First-principles data

We ran r2SCAN meta-GGA on Ru2 Si1 (I4/mmm, tetragonal) and found that its mean interband ε″ (800–2500 nm) is 30.